- RhNi6Cu5 (space group Immm): SevenNet-l3i5 (machine-learned potential) (remark: without LO-TO splitting) highest zone-center phonon 272 cm⁻¹
- ordered NiGe₀.₅Si₀.₅ (space group P2₁, no. 4): MACE-MPA-0 (machine-learned potential) (remark: without LO-TO splitting) highest zone-center phonon 339 cm⁻¹
- Cd7Cu (space group Cmmm): DFT-PBEsol (remark: without LO-TO splitting) highest zone-center phonon 161 cm⁻¹
- lead tin zinc selenide PbSnZnSe₃ (space group I4mm, no. 107): DFT-PBEsol (remark: without LO-TO splitting) highest zone-center phonon 211 cm⁻¹
- C₂₆H₁₀F₄S₄ (space group P2₁/c, no. 14), pressurized to 2 GPa: r2SCAN+D3(BJ) (remark: without LO-TO splitting) highest zone-center phonon 3266 cm⁻¹
- HfFe2In (space group P4/mmm): DFT (LDA) (remark: without LO-TO splitting) highest zone-center phonon 267 cm⁻¹
- Co-Ni-Rh-Al compound CoNi₂Rh₃Al₆ (space group Pm, no. 6): MACE-MPA-0 (machine-learned potential) (remark: without LO-TO splitting) highest zone-center phonon 373 cm⁻¹
- AgAlSTe (space group I2₁2₁2₁, no. 24): PET-OMat-S (machine-learned potential) (remark: without LO-TO splitting) highest zone-center phonon 394 cm⁻¹
- magnesium lutetium tantalum oxide Mg₂LuTaO₆ (space group R3, no. 146): DFT-PBEsol (remark: without LO-TO splitting) highest zone-center phonon 759 cm⁻¹
- Rh-Ni-Cu compound RhNi₂Cu₅ (space group C2/m, no. 12): MACE-MPA-0 (machine-learned potential) (remark: without LO-TO splitting) highest zone-center phonon 240 cm⁻¹
- HfS₂Te₂Zr, free-standing 2D crystal: DFT-PBEsol (remark: without LO-TO splitting) highest zone-center phonon 305 cm⁻¹
- Mn-Ru-Co compound Mn₂Ru₅Co (space group P3m1, no. 156): SevenNet-l3i5 (machine-learned potential) (remark: without LO-TO splitting) highest zone-center phonon 459 cm⁻¹
- calcium gallium fluoride CaGaF₅ (space group Immm, no. 71): MACE-MPA-0 (machine-learned potential) (remark: without LO-TO splitting) highest zone-center phonon 537 cm⁻¹
- Ru-Co-Pt-Al compound RuCoPt₂Al₆ (space group P3m1, no. 156): hybrid DFT (HSE06) (remark: without LO-TO splitting) highest zone-center phonon 399 cm⁻¹
- Ba₄BiITe₂ (space group I4/mmm, no. 139): DFT (LDA) (remark: without LO-TO splitting) highest zone-center phonon 113 cm⁻¹
- Ba2Lu2O5 (space group P4/mmm): SOGGA (remark: without LO-TO splitting) highest zone-center phonon 727 cm⁻¹
- Cr-Pt-Ag compound CrPt₄Ag₃ (space group I4/mmm, no. 139): MACE-MPA-0 (machine-learned potential) (remark: without LO-TO splitting) highest zone-center phonon 200 cm⁻¹
- CH3SiNO (space group Pnma), at 2 GPa: HSE06+D3(BJ) (remark: without LO-TO splitting) highest zone-center phonon 2405 cm⁻¹
- magnesium gold fluoride MgAuF₅ (space group P1̄, no. 2): DFT (r2SCAN) (remark: without LO-TO splitting) highest zone-center phonon 629 cm⁻¹
- Co3Ni5 (space group P4/mmm): PET-OMat-S (machine-learned potential) (remark: without LO-TO splitting) highest zone-center phonon 279 cm⁻¹
- BGaN₂ (space group P3m1, no. 156), -1% (0001) biaxial strain: DFT-PBEsol (remark: without LO-TO splitting) highest zone-center phonon 1055 cm⁻¹
- Ag2AuAl (space group P4/mmm): SOGGA (remark: without LO-TO splitting) highest zone-center phonon 260 cm⁻¹
- PdNi2 (space group C2/m): EAM (force field) (remark: without LO-TO splitting) highest zone-center phonon 265 cm⁻¹
- zirconium manganese aluminum silicide Zr₃MnAl₃Si₂ (space group P6̄2m, no. 189): SevenNet-l3i5 (machine-learned potential) (remark: without LO-TO splitting) highest zone-center phonon 346 cm⁻¹
- Bi₂CuLiO₂S₂ (space group P4̄m2, no. 115): rev-vdW-DF2 (remark: without LO-TO splitting) highest zone-center phonon 449 cm⁻¹
- Zr-Ta-Mo compound ZrTaMo₆ (space group Amm2, no. 38): MACE-MPA-0 (machine-learned potential) (remark: without LO-TO splitting) highest zone-center phonon 232 cm⁻¹
- potassium mercury selenide KHgSe (space group C2/m, no. 12): MACE-MPA-0 (machine-learned potential) (remark: without LO-TO splitting) highest zone-center phonon 147 cm⁻¹
- C₂₀H₁₆Cl₄Cu₄N₄ (space group P1̄, no. 2): r2SCAN+D3(BJ) (remark: without LO-TO splitting) highest zone-center phonon 3213 cm⁻¹
- magnesium cadmium mercury telluride MgCdHg₂Te₄ (space group P3m1, no. 156): MACE-MPA-0 (machine-learned potential) (remark: without LO-TO splitting) highest zone-center phonon 241 cm⁻¹
- TiPdPb (space group F-43m): DFT-PBEsol (remark: without LO-TO splitting) highest zone-center phonon 203 cm⁻¹
- Rh-Ni-Cu compound RhNi₃Cu₄ (space group I4/mmm, no. 139): DFT (r2SCAN) (remark: doubtful; without LO-TO splitting) highest zone-center phonon 279 cm⁻¹
- Mg-Ti-Au compound MgTiAu₄ (space group Cmmm, no. 65): SevenNet-0 (machine-learned potential) (remark: without LO-TO splitting) highest zone-center phonon 227 cm⁻¹